First-principles data

RPBE//r2SCAN+rVV10 predicts that the etch step (*O)3SiF + HF(g) + H2O(g) → (*O)2SiF2 + *OH + H2O(g) (HF breaking the Si-O back bond, with H2O as the proton's relay) on a-SiO₂ with F at an areal density of 4.1 × 10¹⁴ cm⁻² (Si site, starting coordination 1 F (1.56 Å) + 3 O (1.61, 1.62, 1.64 Å), rupture of the 1.64 Å bond, lateral cell area 1.45 nm²) (remark: not checked against measurements; one patch of a glass that a learned potential made; one site of one small amorphous model; the surface is metastable, as it has a lower form) has a co-adsorption energy of both molecules before reaction (negative if bound) of -0.09 eV, a reaction energy (from the separated reactants to the separated products) of -1.23 eV, a reaction energy (from the separated reactants to the separated products, at the best site found) of -1.31 eV, a reaction energy (from the separated reactants to the adsorbed products, before desorption) of -1.48 eV and a desorption energy of the gaseous product of 0.25 eV.